Simulation summary

Formula, Space group, Case, Method, Remark, Result
gaseous InBr3(thf), -, name: tribromo(tetrahydrofuran)indium, B2GP-PLYP-D3(BJ)//ωB97X-D3(BJ), not checked against measurements, vertical ionization energy 10.09 eV; adiabatic ionization energy 9.21 eV; vertical electron affinity 0.37 eV; adiabatic electron affinity 1.54 eV; anion vertical detachment energy 2.56 eV
amorphous indium gallium zinc oxide with an atomic ratio of In:Ga:Zn = 5:1:6, -, "O atom (bonded to 1 In and 3 Zn; 2.84 Å from the defect) at interstitial H (charge -1; as a hydroxyl; nearest metals Zn at 2.3 Å, Zn at 2.3 Å, Zn at 2.5 Å, In at 2.6 Å and Ga at 2.7 Å)", HSE06 on r2SCAN geometries, "such values missed their lab check; a learned potential made the glass; it may ionize in a larger cell; metals trap two of the electrons, and in HSE06 such forms are almost never as stable as charge +1; includes a lasting rearrangement of the glass; the sign means little, as η is near 1", quadrupole coupling C_Q of ¹⁷O -2.06 MHz
amorphous In-Ga oxide (In:Ga = 1:1), -, "O atom (bonded to 2 In and 1 Ga; 3.15 Å from the defect) at an O vacancy holding two H (charge +2; as one H on metal and a hydroxyl; the missing O was bonded to 1 In and 2 Ga; nearest metals Ga at 1.6 Å, In at 2.1 Å, Ga at 2.7 Å, Ga at 3.0 Å and In at 3.2 Å)", r2SCAN, "such values missed their lab check; a learned potential made the glass; the sign means little, as η is near 1", quadrupole coupling C_Q of ¹⁷O 4.21 MHz; field-gradient asymmetry η 0.96
IGZO (InGaZnO4), #10, "Cr at the Ga position, Ga and Zn ordered in rows, charge 0, spin 3/2, about Cs symmetry, nucleus: Zn with 4 O at 1.98 to 2.01 Å, 3.35 Å from the atom with the most spin, mean of 2 alike", r2SCAN on HSE06 geometries, the isotropic part lacks core polarization, isotropic ⁶⁷Zn hyperfine coupling a 3.92 MHz; axial ⁶⁷Zn hyperfine coupling b (A∥ = a + 2b) 0.21 MHz
monoclinic hafnia, #14, "C at the O position, threefold-coordinated O site, -2 charge state", PBEsol, -, distance from C to Hf (the nearest Hf) 2.02 Å; stretching force constant between C and Hf (the nearest Hf) 15.2 eV/Å²; distance from C to Hf (the 2nd nearest Hf) 2.03 Å; stretching force constant between C and Hf (the 2nd nearest Hf) 13.3 eV/Å²; distance from C to Hf (the 3rd nearest Hf) 2.09 Å; stretching force constant between C and Hf (the 3rd nearest Hf) 9.1 eV/Å²
H2O2 on the 2×1 reconstructed Si(100) surface terminated by one H per dimer atom, -, "coverage 0.85 per nm², reacted: split into O (on Si) and OH2 (unbound), 1 O-O and 1 O-H bonds opened and 1 O-H bond formed", r2SCAN+rVV10, not checked against measurements; other products may be lower, reactive adsorption energy from the gas (negative if exothermic) -5.41 eV
bixbyite indium(III) oxide, -, "pair made of Si at the In position and a native O interstitial, charge +2, spin 1/2, on the In site with 6 O at a mean 2.19 Å, about C1 symmetry, nucleus: O with 1 O at 1.32 Å and 1 Si at 1.87 Å, part of the defect and with the most spin", HSE06, -, isotropic ¹⁷O hyperfine coupling a -48.8 MHz; axial ¹⁷O hyperfine coupling b (A∥ = a + 2b) -94.4 MHz; net spin on the atom (in its Voronoi cell) 0.520 electrons; net s spin on the atom (in its PAW sphere) 0.009 electrons; net p spin on the atom (in its PAW sphere) 0.450 electrons
reaction WOBr(g) → WBr(g) + O(g), -, -, B2GP-PLYP-D3(BJ)//ωB97X-D3(BJ), not checked against measurements, bond dissociation energy at 0 K 7.76 eV
trinickel silicide (Ni3Si), #221, "H bound to the Ni vacancy, nearest neighbors of H: 5 Ni", r2SCAN, -, shortest H-Ni distance 1.74 Å; distance of H from the nearest ideal Ni site (a vacated one) 1.52 Å
the gas-phase reaction AsCl → As + Cl, -, -, ωB97M-V//PBE0-D3(BJ), -, bond dissociation enthalpy at 298 K 309.5 kJ/mol; Gibbs energy of reaction at 298 K and 1 bar 282 kJ/mol; Gibbs energy of reaction at 500 K and 1 bar 264 kJ/mol; Gibbs energy of reaction at 700 K and 1 bar 244 kJ/mol
S in place of one Co atom 0.1 Å below the Co/Si-terminated CoSi(100) surface, -, S relaxes off the site, rev-vdW-DF2, "metastable, as the impurity lies lower away from the site", height of S above the clean surface's top atoms 1.06 Å; displacement of S from the lattice site 1.85 Å; distance from S to the nearest Co 2.29 Å; distance from S to the nearest Si 2.30 Å; Bader charge of S -0.93 e; largest displacement of a host atom 0.18 Å
Ti(cyclo[CCHCHCHCHCH]) adsorbed on Si-terminated C54-TiSi2(111), -, -, r2SCAN+rVV10//rev-vdW-DF2, the same calculation in rev-vdW-DF2 missed its lab check, "formation energy (against Ti(s), CH4(g) and H2(g)) 5.75 eV"